{"formula": "LiFeCl4", "sg": "P-42c", "xc": "r2SCAN+rVV10", "ΔHf [eV atom⁻¹]": -1.5}